Simulation summary

AsSeCl (space group R3m, #160) / PBEsol+D3(BJ) / hole effective mass m_h* harmonically averaged over directions: 0.676 m0
CsLiZnO2 (space group P3m1) / r²SCAN / hole effective mass m_h* harmonically averaged over directions: 1.988 m0
Mg3Cd2HgTe6 (space group P3m1, #156) / LDA / hole effective mass m_h* harmonically averaged over directions: 0.202 m0
Ga3AlP3Sb (space group Amm2, #38) / r²SCAN+D3(BJ) / hole effective mass m_h* harmonically averaged over directions: 0.230 m0
Ag4HF3 (space group Pm-3m, #221) / AM05 / hole effective mass m_h* harmonically averaged over directions: 0.502 m0
BaSnWO6 (space group P312, #149) / r²SCAN+rVV10 / hole effective mass m_h* harmonically averaged over directions: 1.928 m0
Rb4AgH5 (space group R-3m, #166) / r²SCAN / hole effective mass m_h* harmonically averaged over directions: 1.210 m0
Cs3NbSeTe3 (space group R3m) / WC / hole effective mass m_h* harmonically averaged over directions: 1.163 m0
Cd4ZnS5 (space group I-4m2, #119) / TASK / hole effective mass m_h* harmonically averaged over directions: 0.473 m0
Fr2CsHF2 (space group C2/m, #12) / r²SCAN / hole effective mass m_h* harmonically averaged over directions: 8.345 m0 / highest Γ-point phonon frequency of the simulation cell: 679.2 cm⁻¹ / mixing energy relative to Fr3HF2 and Cs3HF2 in the P-3m1 structure: 1.589 meV atom⁻¹
CaMg5P4 (space group P-3m1) / SG4 / hole effective mass m_h* harmonically averaged over directions: 0.302 m0 / polycrystalline shear modulus in the Voigt-Reuss-Hill approximation: 36.86 GPa / Hill-averaged Young's modulus: 92.62 GPa / single-crystal elastic constant C11: 118.6 GPa / single-crystal elastic constant C12: 51.11 GPa
Ti2Pt2InSb (space group I-42d, #122) / GGA-PBEsol / hole effective mass m_h* harmonically averaged over directions: 0.785 m0 / polycrystalline shear modulus in the Voigt-Reuss-Hill approximation: 56.61 GPa / Hill-averaged Young's modulus: 150.6 GPa / single-crystal elastic constant C11: 209.8 GPa / single-crystal elastic constant C12: 117.1 GPa / single-crystal elastic constant C13: 117.4 GPa
MgCuP (space group P4/nmm, #129) / r²SCAN / hole effective mass m_h* harmonically averaged over directions: 0.197 m0 / relative total energy (F-43m phase taken as zero): -31.89 meV atom⁻¹
InAlS3 (space group Cmc2_1, #36) / r²SCAN+D3(BJ) (remark: doubtful) / hole effective mass m_h* harmonically averaged over directions: 0.914 m0
Ga3Al2P4As (space group R3m, #160) / GGA-PBEsol / hole effective mass m_h* harmonically averaged over directions: 0.269 m0 / polycrystalline shear modulus in the Voigt-Reuss-Hill approximation: 48.05 GPa / Hill-averaged Young's modulus: 120.7 GPa / single-crystal elastic constant C11: 155.0 GPa / single-crystal elastic constant C12: 50.23 GPa
KAg3ZrSe4 (space group P-43m, #215) / AM05 / hole effective mass m_h* harmonically averaged over directions: 0.673 m0 / polycrystalline shear modulus in the Voigt-Reuss-Hill approximation: 5.02 GPa / Hill-averaged Young's modulus: 14.31 GPa / single-crystal elastic constant C11: 50.59 GPa / single-crystal elastic constant C12: 22.83 GPa
Sc2InAl2N5 (space group R3m, #160) / r²SCAN / hole effective mass m_h* harmonically averaged over directions: 0.649 m0
K2IBr3 (space group C2/m) / GGA-PBEsol (remark: doubtful) / hole effective mass m_h* harmonically averaged over directions: 2.512 m0
Ga3Al3As4Sb2 (space group Cm) / HISS+SOC / hole effective mass m_h* harmonically averaged over directions: 0.208 m0
Cs2AlCl5 (space group P4/mmm) / PBEsol+D3(BJ) (remark: doubtful) / hole effective mass m_h* harmonically averaged over directions: 1.317 m0
RbNaAg4Au2S4 (space group C2/m, #12) / r²SCAN+D3(BJ) / hole effective mass m_h* harmonically averaged over directions: 0.611 m0
KB3S5 (space group P1, #1) / BEEF-vdW (remark: doubtful) / hole effective mass m_h* harmonically averaged over directions: 5.488 m0
Na2InRhCl6 (space group R3, #146) / GGA-PBEsol (remark: doubtful) / hole effective mass m_h* harmonically averaged over directions: 4.745 m0
SrLaBiS (space group R3m) / r²SCAN / hole effective mass m_h* harmonically averaged over directions: 0.388 m0